Calculated properties

1. ordered Hf0.5Zr0.5Ir3Ge4 (space group Cm): vdW-DF2 (remark: doubtful: it includes the strain energy of another functional's geometry) formation energy referenced to the Pm phases of ZrIr3Ge4 and HfIr3Ge4 0.305 meV atom⁻¹